Formula; Space group; Case; Functional; Result
C14H8S2; #14; -; HSE06+D3; "lattice constant a 17.34 angstrom; b-axis length 7.531 angstrom; unit-cell parameter c 8.273 angstrom; density ρ 1.480 g/cm³; mean distance to the closest neighbouring atom 1.215 angstrom; angle β between the conventional lattice vectors a and c 93.61 degrees"
PbSbSe2I; C2/m; at 1.5 GPa; HSE; "lattice constant a 14.25 angstrom; b-axis length 4.141 angstrom; unit-cell parameter c 10.69 angstrom; density ρ 6.469 g/cm³; mean distance to the closest neighbouring atom 2.837 angstrom; shortest I nearest-neighbour distance 3.158 angstrom"